First-principles data

Formula	Space group	Theory	Result
rhombohedral ordered Mg<sub>0.6</sub>Zn<sub>0.4</sub>S	R3m	HSE06	calculated min. direct gap 3.669 eV
rhombohedral LaPtNiAl	R3m	PET-OMat-S (machine-learned potential)	formation energy per atom -0.84 eV per atom